Simulation summary

- SnPbCs2I5Br (space group No. 47): revPBE+D3(BJ) formation energy -1.56 eV/atom